First-principles data

| Compound | Case | Theory | Remark | σ_ion (total, electron impact, 100 eV) [Å²] | σ_ion (total, electron impact, 200 eV) [Å²] | σ_ion (total, electron impact, 500 eV) [Å²] | σ_ion (total, electron impact, 1000 eV) [Å²] |
|---|---|---|---|---|---|---|---|
| gaseous TaF5(PMe3) | name: pentafluoro(trimethylphosphine)tantalum | binary-encounter-Bethe (BEB) theory on G0W0 levels//ωB97X-D3(BJ) | not checked against measurements | 21.7 | 18.5 | 11.6 | 7.20 |